Calculated properties

monoclinic W2Mo2Ru3Rh (Pm), -1.2% axial strain in the [100] direction by r2SCAN → volume 14.6 Å³ per atom
rhombohedral SnSi4C5 (R3m), +1.5% axial strain in the [11-20] direction by PET-OMat-S (machine-learned potential) → energy relative to the unstrained cell 2.923 meV/atom, uniaxial stress, positive in tension 5.314 GPa
rhombohedral SrTi2SnO6 (R32) by r2SCAN (remark: doubtful: it includes the strain energy of another functional's geometry) → formation energy -2.91 eV per atom
MoTe2, sheet, +1.5% biaxial strain in its plane by Stillinger-Weber (force field) → energy relative to the unstrained cell 5.360 meV/atom, mean in-plane stress, positive in tension 1.500 N/m